Task: estimate the a collision-limit estimate on r2SCAN-D4//PBE0-D3(BJ) result for the gas-phase reaction TiF4(py) → TiF4 + pyridine (py: pyridine) (remark: not checked against measurements).
Answer: log10 of the upper limit to the high-pressure-limit rate constant (s⁻¹) at 200 °C 8.4, log10 of the upper limit to the high-pressure-limit rate constant (s⁻¹) at 300 °C 10.0 and log10 of the upper limit to the high-pressure-limit rate constant (s⁻¹) at 400 °C 11.2

Task: estimate the r2SCAN on r2SCAN+rVV10 geometries result for intact adsorbed hexafluoroacetylacetone (enol) on Ru(0001), with a quarter layer of O in hcp hollows (2×2) (coverage 0.99 per nm²).
Answer: work function Φ of the adsorbate/substrate system 5.43 eV

Task: estimate the r2SCAN+rVV10 result for the reaction [C6H5N]H* + Mo(NMe2)4 → [C6H5N]Mo(NMe2)3* + HNMe2 (Mo(NMe2)4 = tetrakis(dimethylamido)molybdenum) at a full inhibitor layer of aniline (bound by aniline → C6H6N* + ½ H2; 2.6 per nm²) on clean (110) facet of Mo (1.54 nm² cell) (remark: not checked against measurements).
Answer: ΔE_TS (vs. separated reactants) 0.96 eV, activation barrier from the adsorbed state 1.72 eV, reaction energy with the products still adsorbed, referenced to the separated reactants -0.23 eV and overall energy change of reaction from isolated reactants to isolated products -0.01 eV

Q: What does RPBE//r2SCAN+rVV10 give for HF/hydroxylated m-HfO₂(001), θ(HF) = 5.7 nm⁻², bridging OH before adsorption 7.6 nm⁻² (1.05 nm² cell) (remark: a rebuilt layer, which a real surface needn't reach)?
A: The change in the vacuum level from the unmodified surface, with potentials aligned deep in the slab is -0.24 eV.

Q: What does ωB97X-D3(BJ) give for gaseous Hf(SiH3)(OMe)3⁺ (doublet, cation of: trimethoxo(silyl)hafnium)?
A: The zero-point vibrational energy is 4.052 eV.

Q: What does r2SCAN+rVV10 give for 5-atom Mo nanocluster on adsorbate-free beta-Si₃N₄(0001) (lowest form found, unreacted with the surface) (remark: this method missed its lab check; an atom lies within the surface; the surface is metastable, as it has a lower form; the flat form isn't level)?
A: The energy cost of splitting off one atom as an isolated adatom is -0.46 eV.

Task: estimate the scalar-relativistic r2SCAN result for an isolated pair of neutral Ar and Se atoms (lowest electronic state found, positive if the Se end is positive).
Answer: dipole moment function μ(R) at R = 0.2 Å -0.76 D, dipole moment function μ(R) at R = 0.25 Å -0.88 D, dipole moment function μ(R) at R = 0.3 Å -2.85 D, dipole moment function μ(R) at R = 0.35 Å -3.80 D, dipole moment function μ(R) at R = 0.4 Å -4.21 D and dipole moment function μ(R) at R = 0.45 Å -3.20 D

Q: What does ωB97M-V//ωB97X-D3(BJ) give for gaseous NiOCl (name: chlorooxonickel)?
A: The Ni 3d character of the excess-electron orbital in the relaxed anion is 68 %, the Ni 4s character of the excess-electron orbital in the relaxed anion is 22 %, the O 2p character of the excess-electron orbital in the relaxed anion is 9 % and the RMS orbital radius of the additional electron in the relaxed negative ion is 1.1 Å.

Task: estimate the HSE06 ΔSCF on r2SCAN geometries result for N on Si's site next to Zn on Si's site in diamond cubic Si (Fd-3m) (charge -1, atom: Zn with 3 Si at 2.34 Å and 1 N at 2.90 Å, part of the defect) (remark: such values missed their lab check, which had only other elements; one k-point can split like atoms by about 0.3 eV).
Answer: Zn 2p XPS chemical shift vs. Zn on the Si site (q = -2) 0.94 eV

Q: What does ωB97M-V//PBE0-D3(BJ) give for the gas-phase reaction BMe2(iBu) → BMe2 + iBu (remark: not checked against measurements)?
A: The bond dissociation energy at 298 K (as an enthalpy) is 427.7 kJ/mol, the Gibbs free energy of reaction at 298 K and 1 bar is 369 kJ/mol, the Gibbs free energy of reaction at 500 K and 1 bar is 328 kJ/mol and the Gibbs free energy of reaction at 700 K and 1 bar is 287 kJ/mol.

Task: estimate the r²SCAN result for a Ga atom (bonded to 4 O; 3.94 Å from the defect) at interstitial H (charge -1; as a hydroxyl; nearest metals Zn at 2.2 Å, Ga at 2.5 Å, Ga at 2.7 Å, In at 2.8 Å and Ga at 3.0 Å) in amorphous In-Ga-Zn oxide (In:Ga:Zn = 1:3:2) (remark: such values missed their lab check; a learned potential made the glass; it may ionize in a larger cell; metals trap two of the electrons, and in HSE06 such forms are almost never as stable as charge +1; includes a lasting rearrangement of the glass).
Answer: ⁷¹Ga quadrupole coupling constant (C_Q) -12.1 MHz and η_Q 0.56

Task: estimate the PBE0-D3(BJ)//ωB97X-D3(BJ) result for gaseous HCO (name: formyl radical).
Answer: adiabatic ionization energy (AIE) 8.40 eV

Q: What does r2SCAN ΔSCF on r2SCAN+rVV10 geometries give for an O atom (in CH2O2; bonded to C, and to Si of the surface) of reacted HCOOH (turned into C2H5O2 (with CH3 from the slab, on Si)) on amorphous SiO2 with 4.1 Si-CH3 per nm² (coverage 0.69 per nm²) (remark: its lab check passed, but had no case like this; one small patch, and a learned potential made the glass; other products may be lower)?
A: The O 1s binding energy (referenced to the vacuum level of the adsorbate-free surface, calibrated to one measured line) is 537.40 eV, the O 1s core-level shift with respect to the substrate line is 0.07 eV, the initial-state term of ΔE_B(O 1s) relative to the substrate line is -0.04 eV and the ΔBE_final(O 1s) vs. substrate peak is 0.11 eV.

Task: estimate the r2SCAN with HSE06 band edges result for an iridium atom occupying an indium lattice site in indium gallium zinc oxide (ZnInGaO₄) (No. 160) (with the pure elements as reservoirs) (remark: not checked against measurements).
Answer: formation energy ΔE_f with the Fermi level at the center of the bandgap 2.68 eV and most stable charge state with the Fermi level at midgap 1 e

Q: What does ωB97M-V without VV10//ωB97X-D3(BJ) give for gaseous IrCp(C2H4)2 (name: (cyclopentadienyl)bis(ethylene)iridium) (remark: not checked against measurements)?
A: The average static electronic dipole polarizability is 20.1 Å³.

Task: estimate the HSE06 result for a Ga dangling bond with two As and one O back-bond near the Al₂O₃/cation-terminated In₀.₅Ga₀.₅As(001) interface (0.4 Å into the In0.5Ga0.5As from interface 1, the upper cation-terminated (001) face of In0.5Ga0.5As against Al2O3, Fermi level at the VBM of In0.5Ga0.5As, against H2 molecules) (remark: one site in one model; not checked against measurements).
Answer: formation energy in charge state +1, referenced to the H-passivated site -0.05 eV, formation energy in charge state 0, referenced to the H-passivated site 0.80 eV and formation energy in charge state -1, referenced to the H-passivated site 1.74 eV

Task: estimate the ωB97M-V//r2SCAN+rVV10 result for the reaction Ge-H* + SiMe3(NMe2) → Ge-SiMe3* + HNMe2 (ligand exchange on a hydrogen-ended surface) on H-covered Ge(100)-(2×1) at 1 ML (one H per dimer atom) (1.28 nm² cell) (remark: not checked against measurements).
Answer: activation energy from the adsorbed state 0.93 eV, relative energy of the transition state (zero = separated reactants) 0.42 eV, backward barrier from the adsorbed products 0.86 eV and E_a,overall incl. desorption (largest energy increase from any state to a later one) 0.93 eV

Task: estimate the transition-state theory with Eckart tunneling on ωB97M-V//ωB97X-D3(BJ) result for the gas-phase ligand exchange Pt(MeCp)(CH3)3 + AlH3 → PtH(MeCp)(CH3)2 + AlH2(CH3) (remark: not checked against measurements).
Answer: base-10 logarithm of the high-pressure-limit probability of reaction per collision at 100 °C -10.7, base-10 logarithm of the high-pressure-limit probability of reaction per collision at 200 °C -9.6, base-10 logarithm of the high-pressure-limit probability of reaction per collision at 300 °C -8.8 and base-10 logarithm of the high-pressure-limit probability of reaction per collision at 400 °C -8.3

Task: estimate the LAK on r2SCAN geometries result for an O atom (bonded to 4 In; 3.07 Å from the defect) at interstitial H (charge -1; as H on metal; nearest metals In at 1.9 Å, In at 2.2 Å, In at 2.5 Å, In at 3.4 Å and In at 3.6 Å) in amorphous indium gallium zinc oxide with an atomic ratio of In:Ga:Zn = 10:1:1 (remark: such values missed their lab check; a learned potential made the glass; usually not the lowest form at this charge; includes a lasting rearrangement of the glass; the sign means little, as η is near 1).
Answer: C_Q(¹⁷O) 1.89 MHz

Task: estimate the r2SCAN+rVV10 result for the reaction Si-O + HF → Si-F + H-O of one molecule with one Si-O bond in P-doped silica glass (PSG, atomic P/Si = 1/8, Si₃₂P₄O₇₄ supercell) (at one 1.63 Å bond picked for a low transition state, with the attacked Si bonded to 4 O, and the leaving O to 2 Si at an angle of 127° to the bond, with the molecule beside it, before it reacts) (remark: the glass is a bond-switching model).
Answer: internuclear distance r between the attacked silicon and the leaving oxygen 1.65 Å, distance of the molecule's fluorine atom from the attacked silicon atom 3.46 Å, d(F_molecule–H_transferred) 0.95 Å and distance between the leaving O and the transferred H 1.75 Å

Task: estimate the r2SCAN + defect scattering theory result for magnesium on a lattice site in tungsten (W) (No. 229) (remark: spin-orbit coupling would change it).
Answer: residual resistivity per atomic percent in the dilute limit 6.39 μΩ cm per at.%

Task: estimate the r2SCAN+rVV10 result for polar orthorhombic (Pca21) ZrO2 with In on 6.25% of the cation sites and compensating vacancies on 1.56% of the O sites (stress-free, one quasi-random Zr30In2O63 cell, uniform polarization reversal with the polar and spacer layers swapping roles).
Answer: V_TS per cation 34.08 Å³ and computed electronic band gap (at the transition state) 4.04 eV

Task: estimate the PBEsol result for the Σ5 (110)/(7-10)[001] asymmetric tilt grain boundary in rock-salt TiN (remark: not checked against measurements; may depend on the cell's size).
Answer: interfacial energy of the grain boundary 2.153 J m⁻²

Task: estimate the optB88-vdW//rev-vdW-DF2 result for Rh(MeCp)(chd) adsorbed on Rh(211) (chd: 1,3-cyclohexadiene) (remark: the same calculation in rev-vdW-DF2 missed its lab check on binding energies).
Answer: harmonic free energy of adsorption at 10 Pa and 200 °C -1.68 eV, harmonic free energy of adsorption at 10 Pa and 300 °C -1.38 eV and harmonic free energy of adsorption at 10 Pa and 400 °C -1.08 eV

Q: What does scalar-relativistic Hartree-Fock give for an isolated neutral Rb–In atom pair (lowest electronic state found, relative to the separate atoms) (remark: not checked against measurements)?
A: The two-body interaction energy at 0.7 Å separation is 923.8 eV, the two-body interaction energy at 0.8 Å separation is 563.8 eV, the two-body interaction energy at 0.9 Å separation is 347.3 eV, the two-body interaction energy at 1 Å separation is 221.3 eV, the two-body interaction energy at 1.1 Å separation is 146.3 eV and the two-body interaction energy at 1.2 Å separation is 99.67 eV.

Q: What does PBEsol give for the [11̄1]-oriented step edge on the (110) face of tungsten disilicide (WSi₂) (C11b structure, unreconstructed, one layer high, from the vicinal (2 1 -1) surface with terraces 5.9 Å wide, third lowest-energy edge termination in PBEsol at midway chemical potentials, whose least coordinated atom is W with 5 neighbours, with 1 fewer Si atom per period than the crystal and its terraces would have, for the Si atom with 8 neighbours within 3.13 Å)?
A: The outward displacement from the bulk position normal to the vicinal surface is 0.01 Å and the mean signed deviation of bond lengths from their bulk values is -0.2 %.

Task: estimate the ωB97X-D3(BJ) result for gaseous CrO2(OH) (name: hydroxodioxochromium).
Answer: minimum Cr–O distance between central atom and ligand 1.556 Å, longest Cr(center)–O(ligand) distance 1.752 Å, minimum O-Cr-O angle 117 degrees and largest angle subtended at Cr by two O atoms 122 degrees

Task: estimate the HSE06 result for an O atom (bonded to 3 Al at 1.78 to 1.86 Å; 5.3 Å from the defect's centre; 3.4 Å into the amorphous Al2O3 from the interface at the Ga face (0001) of Al0.25Ga0.75N) at an O vacancy (charge 0; 4.8 Å into the amorphous Al2O3 from the interface at the Ga face (0001) of Al0.25Ga0.75N) in a stack of Al₂O₃ layer on the (0001) surface of Al₀.₂₅Ga₀.₇₅N (remark: one small model of the interface; the glass has partly ordered; atoms move off their sites).
Answer: ground-state intrinsic atomic orbital charge q_IAO of O -0.89 e

Task: estimate the HSE06 result for an arsenic atom occupying a nitrogen lattice site in wurtzite aluminum nitride (charge +2, spin 1, about Cs symmetry, nucleus: N with 4 Al at 1.84 to 1.90 Å, 3.28 Å from the atom with the most spin, mean of 2 alike).
Answer: smallest-magnitude principal value of the ¹⁴N hyperfine tensor 0.77 MHz, ¹⁴N principal hyperfine coupling constant (middle by magnitude) 0.83 MHz, largest-magnitude principal value of the ¹⁴N hyperfine tensor 5.26 MHz and core polarisation term of the ¹⁴N isotropic HFCC -1.39 MHz

Task: estimate the rev-vdW-DF2 result for the reaction CoCp(CO)2* → CoCp(CO)* + CO* on Al/Co-terminated CoAl(110) (remark: this method missed its lab check; the program warned about an electronic state; it probably has a faster way to split).
Answer: E_TS − E_IS, with the adsorbed reactant as initial state 0.03 eV and TS energy vs. gas-phase reactant -2.86 eV

Q: What does r2SCAN+rVV10 give for the rearranged, fluorinated (110) surface of rutile TiO₂ with terminal and bridging fluorine, after adsorbing 1.7 molecules of HF per square nanometer (1.15 nm² cell) (remark: a rebuilt layer, which a real surface needn't reach; sensitive to the slab's thickness)?
A: The mean Bader charge on the unmodified surface, lifted Ti bonded to 1 added F is 2.41 e, the mean Bader charge after the modification, lifted surface Ti bonded to 1 F of the added atoms is 2.51 e, the mean length of the intact back bonds to F, O before the modification (lifted surface Ti bonded to 1 F of the added atoms) is 1.974 Å and the mean length of the intact back bonds to F, O after the modification (lifted surface Ti bonded to 1 F of the added atoms) is 1.972 Å.

Task: estimate the HISS result for an N dangling bond (backed by two Si) near the interface of Si₃N₄ on Si(001) (3.1 Å into the amorphous Si3N4 from interface 1) (remark: one site in one model; shallow levels aren't counted).
Answer: ground-state charge state in the p-type limit (E_F at the Si VBM) 0.00 e and stable charge state with the Fermi level at the conduction band minimum of Si -1 e